First-principles data

| formula | space group | system | theory | remark | 295 K resistivity of a square nanowire, 5 nm × 5 nm cross-section [μΩ cm] | 295 K resistivity of a square nanowire, 10 nm × 10 nm cross-section [μΩ cm] | 295 K resistivity of a square nanowire, 20 nm × 20 nm cross-section [μΩ cm] |
|---|---|---|---|---|---|---|---|
| L21 Ni2TaAl | - | J ∥ [10-1] on (111), single crystal, Fuchs-Sondheimer-type diffuse surfaces with p = 0 | RPBE + a Boltzmann size-effect model | not checked against measurements; its bulk resistivity comes from a calculation that missed its lab check; the lattice has imaginary phonons at 295 K in one or more functionals | 88.9 | 74.8 | 68.2 |
| Ag2 Si2 Sr1 | No. 139 | (111) surface orientation, in-plane transport direction orthogonal to [1-10], no grain boundaries, purely diffuse surface scattering | r2SCAN + a Boltzmann size-effect model | not checked against measurements; its bulk resistivity comes from a calculation that missed its lab check | 30.9 | 19.3 | 13.4 |
| Ga1 Li2 Pd1 | No. 216 | (110) surface orientation, in-plane transport direction orthogonal to [1-10], no grain boundaries, purely diffuse surface scattering | r2SCAN + a Boltzmann size-effect model | not checked against measurements; its bulk resistivity comes from a calculation that missed its lab check | 27.3 | 17.7 | 12.9 |
| Heusler LuCu2In | - | (110) surface orientation, in-plane transport direction orthogonal to [1-10], no grain boundaries, purely diffuse surface scattering | r2SCAN + a Boltzmann size-effect model | not checked against measurements; its bulk resistivity comes from a calculation that missed its lab check | 32.4 | 23.3 | 18.6 |